Calculated properties

Q: What does RPBE on r2SCAN geometries give for Mo impurity in RhAl [Pm-3m, No. 221] (rich limits from the elemental reference phases or the onset of spontaneous vacancy formation, neglecting secondary compound phases) (remark: the same calculation in r2SCAN missed its lab check)?
A: The Rh-rich equilibrium activation enthalpy of diffusion via V_Rh, with its most stable site as the zero of energy is 5.14 eV, the Rh-rich equilibrium activation enthalpy of diffusion via V_Al, with its most stable site as the zero of energy is 2.75 eV, the Al-rich equilibrium activation enthalpy of diffusion via V_Rh, with its most stable site as the zero of energy is 3.27 eV and the Al-rich equilibrium activation enthalpy of diffusion via V_Al, with its most stable site as the zero of energy is 7.22 eV.

Task: estimate the optB86b-vdW on r2SCAN geometries result for dissolved Ta in RhSi [Pnma] (rich limits set by the pure elements or spontaneous vacancies, ignoring other compounds) (remark: the same calculation in r2SCAN missed its lab check; may not be converged with the cell's size; this route is in doubt).
Answer: Rh-rich equilibrium activation enthalpy of diffusion via V_Rh, with its most stable site as the zero of energy 6.58 eV and Si-rich equilibrium activation enthalpy of diffusion via V_Rh, with its most stable site as the zero of energy 3.61 eV